DFT results

We ran r2SCAN+rVV10 on r2SCAN geometries on the recoil ejection of Si(OH) from the surface of Si(111), with one OH on each top Si atom (recoil group: whole Si(OH), direction: outward normal, Si-Si bonds to surface: 3, depth of group's Si below highest atom: 2.15 Å, cell: 1.15 nm², temperature: 0 K) (remark: the same calculation in r2SCAN missed its lab check on differences between elements' cohesive energies) and found that its energy required to fully detach neutral Si(OH) without re-optimisation of either fragment is 6.33 eV.
We ran PBEsol on r2SCAN geometries on the recoil ejection of H from the surface of slab of Si0.5Ge0.5(100)-(2×1) with each dimer atom capped by a single H and HF subsequently added at an areal density of 0.8 nm⁻² (T = 0 K, cell area A = 1.22 nm², outward recoil ⊥ surface, outermost H bound to 1 surface Ge) (remark: not checked against measurements) and found that its ΔE for removal of neutral H to infinity (all atoms frozen) is 3.17 eV.
We ran RPBE on r2SCAN geometries on the recoil ejection of CH3 from the surface of α-cristobalite SiO2(101) with 4.9 OCH3 per nm² (center-of-mass impulse on CH3 along the outward normal, with its C atom 1.02 Å below the highest atom and 1 C-O bond to the substrate, cell area 1.63 nm², T = 0 K) (remark: not checked against measurements) and found that its energy required to fully detach neutral CH3 without re-optimisation of either fragment is 4.36 eV.